Simulation summary

Formula & Symmetry & Case & Functional & Mean radial shift ⟨Δr⟩ of the defect's first neighbours (negative if inward) [Å] & Maximum host-atom displacement [Å] \\
\hline
BiGeSb$_3$Te$_7$ & P3m1 & neutral Ge antisite on the Te site (site 6 of 7), 36-atom supercell & rev-vdW-DF2 & -0.200 & 0.202 \\
Mo2SSeTe2 & P3m1 & neutral Mo-on-Te antisite (site 1 of 2), 24-atom cell & rev-vdW-DF2 & -0.080 & 0.099 \\
GeSi5 & C2/m & neutral Ge vacancy, 36-atom cell & LDA & -0.276 & 0.310 \\
CHfN$_2$Ti$_2$ & P3m1 & neutral missing Ti atom (next to 6 N), (0001)-oriented, in-plane biaxial strain of +2.4%, supercell size 24 atoms & PBEsol & 0.103 & 0.105 \\
Al$_3$InN$_4$ & P$\bar{4}$3m & neutral missing Al atom, 32-atom supercell & PBEsol & 0.307 & 0.317 \\
Ge$_2$HfO$_8$Si & P2 & neutral missing Ge atom (site 1 of 2), 24-atom supercell & PBE & 0.211 & 0.361 \\
Mg3ZnO4 & Pm-3m & neutral O vacancy (next to 6 Mg), 32-atom cell & PBEsol & 0.018 & 0.018 \\
BGa$_3$P$_3$Sb & P3m1 & neutral missing B atom, 32-atom supercell & PBEsol & -0.203 & 1.629 \\